formula	space group	case	theory	remark	result
ordered W0.8Mo0.2N	Cm	pressurized to 4 GPa	LDA (VWN)	-	density of states within about 0.2 eV of the Fermi level 0.523 states/eV per atom
HfNiSi	F-43m	pressurized to 16 GPa	DFT (r2SCAN)	-	theoretical smallest direct gap 1.340 eV
TiV3O8	Imm2	-	DFT (PBE)	-	density 4.465 g/cm³; lattice constant a 6.501 Å; lattice constant b 6.502 Å; lattice constant c 11.57 Å
GaBP2	R3m	-	PBE+D3	-	transverse speed of sound in a polycrystal 4.674 km/s; elastic Debye temperature 610.7 K
HfZrVN3	P3m1	-	DFT (r2SCAN)	doubtful	density of states within about 0.2 eV of the Fermi level 0.490 states/eV per atom
PdCuSn8	C222	-	DFT (PBE)	-	density of states within about 0.2 eV of the Fermi level 0.398 states/eV per atom
Mn2SnTiO6	R3	-	SevenNet-0 (machine-learned potential)	-	elastic constant C44 35.35 GPa; Poisson's ratio (Hill average) 0.357; longitudinal speed of sound in a polycrystal 6.182 km/s; transverse speed of sound in a polycrystal 2.914 km/s; elastic Debye temperature 427.3 K
Ta2RuCu	P4mm	-	DFT (PBEsol)	-	density of states within about 0.2 eV of the Fermi level 0.486 states/eV per atom; mean Fermi velocity 3.954 10⁵ m/s; Drude plasma energy (mean over directions) 3.956 eV; Drude plasma energy (in the basal plane) 4.167 eV; Drude plasma energy (along c) 3.495 eV; resistivity times mean free path, ρλ (mean over directions) 14.27 10⁻¹⁶ Ω m²